HSE06 ΔSCF on r²SCAN+rVV10 geometries run on α-cristobalite SiO2(101) with 4.9 single silanols per nm², Zn atom (in CH2Zn; bonded to C, and to O of the surface) of the adsorbed product of the step O-ZnMe* + H → O-Zn(CH2)* + H2 (earlier: ZnMe2 binds at O-H and loses Me as CH4), coverage 0.61 per nm² (remark: not checked against measurements; the product may have lower forms) finished: core-level Zn 2p3/2 binding-energy shift (relative to Zn bonded to 2 C in gaseous ZnMe2) = -0.13 eV
HSE06-D3//r²SCAN+rVV10 run on NMe3 adsorbed on bare monoclinic HfO2(-111), coverage 0.76 × 10¹⁴ cm⁻², molecular state finished: E_ads (negative for stable adsorption) = -1.52 eV